Computed values

With r²SCAN+rVV10, we obtain for the reaction O-H* + TiCl4 → O-TiCl3* + HCl (first ligand exchange) on Ge(100) (2×1) dimer surface, one OH and one H per dimer, OH on the same-side atom of successive dimers (lateral cell area of 1.28 nm²) a bond distance of the new Ti-O bond in the product state of 1.73 angstrom.

Calculations on the reaction OH* + MeOH → OMe* + H2O (surface group's replacement) on anatase TiO2(001) surface hydroxylated with 4.7 singly coordinated (terminal) OH per nm² (lateral cell area of 1.28 nm²) with r²SCAN+rVV10 yield a bond distance of the new Ti-O bond in the product state of 1.83 angstrom.